formula; symmetry; system; method; remark; effective mass of electrons [m0]
Al3B2As5; I-4m2; -; hybrid DFT (HSE06); -; 0.34
ZnNa2Br2I2; P1; -; DFT (PBEsol); -; 0.34
ScSbSe3; P2_1/m; -0.8% equibiaxial strain in (001); LAK; -; 0.75
potassium lanthanum sulfide (KLaS2); R-3m; -; DFT (PBEsol); -; 0.67
xenon (Xe); Im-3m; -; WC; -; 0.46
InHgN3O6; R3; -; SG4; -; 0.39
hexagonal SrNiO3; P63/mmc; -; DFT-LDA; -; 1.24
C8H5ClN4; P-1; -; rVV10; doubtful: the cell isn't fully relaxed; 1.87